First-principles data

- Ti₃ZrSi₂Ge₂ (space group Pmm2, no. 25): GGA-PBE formation energy -0.49 eV per atom
- WSiC₂ (space group P3m1, no. 156): GGA-PBE (remark: doubtful: it includes the strain energy of another functional's geometry) formation energy 0.20 eV per atom
- In₃Cu₂Gd₅ (space group Cmcm, no. 63): PBE+U formation energy -0.30 eV per atom
- Ni3FeSi4 (space group R3): GGA-PBEsol formation energy -0.60 eV per atom
- Bi₂Sb₂P₃Cl₃ (space group Cm, no. 8): GGA-PBEsol formation energy -0.06 eV per atom
- Ga2NAs (space group Pmn21): GGA-PBEsol formation energy -0.32 eV per atom
- MoSeTe (space group P-3m1): PBE+D3(BJ) formation energy -0.45 eV per atom
- NiCo₂Mo₂Si₄ (space group P3m1, no. 156): GGA-PBE (remark: doubtful: it includes the strain energy of another functional's geometry) formation energy -0.17 eV per atom
- SnNiCuAg (space group Pmm2, no. 25): GGA-PBE formation energy 0.03 eV per atom
- Zr₆CN₅ (space group P2/m, no. 10): PET-OMat-S (machine-learned potential) formation energy -1.69 eV per atom
- Zn₂AuCuGe₂ (space group R3m, no. 160): PET-OMat-S (machine-learned potential) formation energy -0.04 eV per atom
- HfGeN₂ (space group P4/mmm, no. 123): r2SCAN+rVV10 formation energy -0.70 eV per atom
- VHfCSi (space group R3m, no. 160): GGA-PBEsol formation energy -0.55 eV per atom
- SnGeS₂ (space group P1, no. 1): r2SCAN+rVV10 (remark: doubtful: it includes the strain energy of another functional's geometry) formation energy -0.44 eV per atom
- KScHf2O6 (space group Amm2): LDA (remark: doubtful: it includes the strain energy of another functional's geometry) formation energy -3.63 eV per atom
- Ta₂W₂Ge₃Si₅ (space group Pm, no. 6): GGA-PBEsol formation energy -0.33 eV per atom